Computed values

When an O atom (bonded to 3 Ga; 3.13 Å from the defect) at an O vacancy (charge +2; the missing O was bonded to 3 Ga; nearest metals Ga at 2.1 Å, Ga at 2.4 Å, Ga at 3.0 Å, Ga at 3.1 Å and Ga at 3.6 Å) in amorphous In-Ga oxide (In:Ga = 1:5) is calculated with HSE06 on r²SCAN geometries (remark: such values missed their lab check; a learned potential made the glass; includes a lasting rearrangement of the glass), the ¹⁷O quadrupolar coupling constant C_Q is -5.68 MHz.
We ran LAK on r²SCAN geometries on an O atom (bonded to 1 In and 2 Zn; to 2 In and 2 Zn without the defect; 2.53 Å from the defect) at an O vacancy with two H 4.3 Å away (charge 0; as two H on metals; the missing O was bonded to 4 In; the metals nearest to the vacant site are In at 2.2 Å, In at 2.7 Å, In at 2.7 Å, In at 2.9 Å and Zn at 3.0 Å) in amorphous In-Zn oxide (In:Zn = 1:2) (remark: such values missed their lab check; a learned potential made the glass; includes a lasting rearrangement of the glass; the sign means little, as η is near 1) and found that its ¹⁷O quadrupolar coupling constant C_Q is 4.09 MHz.